* Hg2ZnTe3 (space group C2), -0.5% uniaxial strain along [100]: PBE min. optical phonon freq. at Γ (imag. as negative) 23.10 cm-1